Calculated properties

[HSE06] Si (silicon), (C_i–Au_Si) defect complex, charge 0, spin 3/2, about Cs symmetry, nucleus: Si with 4 Si at 2.32 to 2.36 Å, 3.31 Å from the atom with the most spin, mean of 2 alike (remark: a state with opposed spins is lower; the ground state is unsure; the isotropic part lacks core polarization): ²⁹Si a_iso = -21.0 MHz, axial spin-dipolar term b of the ²⁹Si A-tensor (A∥ = a_iso + 2b) = -2.09 MHz
[PBEsol on HSE06 geometries] 4H-silicon carbide, (H_i–Si_C) defect complex, 4H polytype, charge 0, spin 1/2, on the hexagonal site of C, about Cs symmetry, nucleus: Si with 1 H at 1.84 Å, 3 C at 1.87 to 1.88 Å and 1 Si at 2.18 Å, 1.84 Å from the atom with the most spin (remark: this charge is never the stable one; the isotropic part lacks core polarization): ²⁹Si a_iso = -103 MHz, axial spin-dipolar term b of the ²⁹Si A-tensor (A∥ = a_iso + 2b) = -8.81 MHz
[r²SCAN on HSE06 geometries] beta-silicon nitride, H_i, charge 0, spin 1/2, about C3h symmetry, nucleus: Si with 4 N at 1.73 to 1.74 Å, 3.06 Å from the atom with the most spin, mean of 6 alike (remark: this charge is never the stable one; the isotropic part lacks core polarization): ²⁹Si a_iso = -0.07 MHz, axial spin-dipolar term b of the ²⁹Si A-tensor (A∥ = a_iso + 2b) = -0.64 MHz